rhombohedral Y4Zn3Sn(10-10) surface (space group R-3m, no. 166), 4.4 Å thick by HSEsol (remark: doubtful: it includes the strain energy of another functional's geometry) → surface energy 1.2 J/m2
tetragonal Nb5W2 (space group I4/mmm, no. 139), neutral missing Nb atom (v_Nb) (site 1 of 3), supercell of 35 atoms by HSE06 hybrid DFT → N(E) within ~0.4 eV of E_F 0.813 states/eV per atom
tetragonal W5Mo4(110) surface (space group I4/mmm, no. 139), 13.3 Å thick by DFT (PBEsol) → work function φ 4.7 eV
Ti3Pd3Ge2Si (space group P-62m), (10-10) surface, 17.0 Å film by AM05 → work function φ 3.4 eV
Ta2PdS6 (space group C2/m), C substituting for S (site 3 of 3), 1 in 18 by PET-OMat-S (machine-learned potential) (remark: doubtful: it includes the strain energy of another functional's geometry) → substitutional energy 3.8 eV
hexagonal MgV4GaC2 (space group P-6m2, no. 187), neutral Ga on the Mg site (Ga_Mg), supercell of 32 atoms by DFT-LDA → N(E) within ~0.4 eV of E_F 0.592 states/eV per atom
monoclinic ScHfZr2N4 (space group P2/m, no. 10), neutral Hf on the Sc site (Hf_Sc), supercell of 32 atoms by r2SCAN meta-GGA → N(E) within ~0.4 eV of E_F 0.280 states/eV per atom
AlOCl (aluminum oxide chloride), isolated sheet by HISS → E_vac − E_VBM 9.7 eV
monoclinic BiAlTe3(001) surface (space group P21/m, no. 11), 21.4 Å thick by HISS+SOC (remark: doubtful: it includes the strain energy of another functional's geometry) → surface energy 0.2 J/m2
FeGe2 (space group I4/mcm) by DFT (PBEsol) → net magnetization 0.4 Bohr magnetons per atom
orthorhombic Y3Ir(010) surface (space group Pnma, no. 62), 9.2 Å thick by optPBE-vdW (remark: doubtful: it includes the strain energy of another functional's geometry) → surface energy 1.0 J/m2
artroeite (H2PbAlO2F3), neutral missing F atom (v_F) (next to 1 Al), supercell of 36 atoms by DFT (PBEsol) → M_tot per cell 1 Bohr magnetons, highest spin moment of any atom 0.104 Bohr magnetons
NaNiO2 (space group Pmmn), (100) surface, 4.2 Å film by HSE06 hybrid DFT (remark: doubtful: it includes the strain energy of another functional's geometry) → surface energy 1.2 J/m2
Mo2SSe2Te, neutral missing Mo atom (v_Mo) (next to 2 S, 2 Se and 2 Te) in a sheet, supercell of 36 atoms by DFT (PBEsol) (remark: doubtful) → work function φ 4.5 eV
triclinic H8CdC4N6S4 (space group P-1, no. 2), neutral S on the C site (S_C) (2-fold site), supercell of 46 atoms by r2SCAN+D3(BJ) → average outward displacement of the defect's nearest neighbors 0.059 Å, largest displacement magnitude among host-lattice atoms 0.214 Å
monoclinic Ca5MgS6 (space group C2/m, no. 12), neutral interstitial O atom (O_i), 36-atom host supercell, chemical potentials taken from the elemental phases by HSE06 hybrid DFT (remark: doubtful: it includes the strain energy of another functional's geometry) → E_f -0.7 eV
Sn3GeS4Se4, neutral missing Se atom (v_Se) (site 1 of 4) in a sheet, supercell of 36 atoms by SCAN+rVV10 → CBM depth below vacuum 5.2 eV
orthorhombic TiSiO4 (titanium orthosilicate) (space group Cmmm, no. 65), (010) face, 12.6 Å thick by LDA+U (remark: doubtful: it includes the strain energy of another functional's geometry) → surface energy 1.4 J/m2
Sc2Br2Cl (space group C2/m), neutral Li interstitial, 30-atom cell by DFT-LDA → calculated largest E_g near the Fermi energy 0.577 eV, calculated highest occupied to lowest unoccupied eigenvalue gap 0.000 eV
rhombohedral LaYGeSe(11-20) surface (space group R3m, no. 160), 6.3 Å thick by DFT-LDA → N(E) within ~0.2 eV of E_F 0.879 states/eV per atom
orthorhombic Ta3MoS6Se2 (space group Imm2, no. 44) by rVV10 → N(E) within ~0.4 eV of E_F 0.561 states/eV per atom
monoclinic GeNO2 (space group Pm, no. 6), neutral missing N atom (v_N) (site 1 of 2), 32-atom host supercell, chemical potentials taken from the elemental phases by HSE06+D3(BJ) (remark: doubtful: it includes the strain energy of another functional's geometry) → E_f 4.9 eV
orthorhombic RhCu5Al6(010) surface (space group Cmmm, no. 65), 6.3 Å thick by r2SCAN meta-GGA (remark: doubtful) → N(E) within ~0.2 eV of E_F 0.271 states/eV per atom
rock-salt baria (space group Fm-3m, no. 225), Hf-for-Ba substitution (Hf_Ba), 1 in every 16 substituted by TASK (remark: doubtful) → M_tot per cell 0.446 Bohr magnetons, highest spin moment of any atom 0.011 Bohr magnetons
rhombohedral ZnSnSbBi(11-20) surface (space group R3m, no. 160), 9.1 Å thick by r2SCAN meta-GGA → avg. NN distance r_NN 2.737 Å, slab thickness d between the centres of the outermost atoms 7.725 Å, shortest interatomic contact 2.670 Å
MnFeSi (space group P-62m), Al substituting for Fe, 11.1% Al by DFT (PBEsol) → N(E) within ~0.4 eV of E_F 0.680 states/eV per atom, degree of spin polarisation around E_F 3.16 %, M_tot per cell 35.58 Bohr magnetons, highest spin moment of any atom 2.755 Bohr magnetons
ZrNiBi (space group F-43m), (110) surface, 4.4 Å film by r2SCAN+rVV10 → N(E) within ~0.2 eV of E_F 1.558 states/eV per atom
trigonal Rb3ErP2O8 (space group P-3m1, no. 164) by TPSSh (remark: doubtful) → calculated largest E_g near the Fermi energy 4.002 eV
La2Pd3AuSb4 (space group P-4m2) by r2SCAN+SOC → N(E) within ~0.4 eV of E_F 0.364 states/eV per atom
cadmium silicon diphosphide chalcopyrite, Sb-for-P substitution (Sb_P), 1 in every 16 substituted by HSE06 hybrid DFT → calculated largest E_g near the Fermi energy 1.876 eV, calculated highest occupied to lowest unoccupied eigenvalue gap 1.876 eV [expt.: undoped CdSiP2 (I-42d): band gap 2.2 eV]
rhombohedral Cd5S4Se(11-20) surface (space group R-3m, no. 166), 7.7 Å thick by HSE06 hybrid DFT → calculated energy band gap 1.1 eV
orthorhombic GdSI (space group Pmmn, no. 59), isolated sheet, 2-layer-thick film by HSEsol → electron effective mass m* 0.54 m0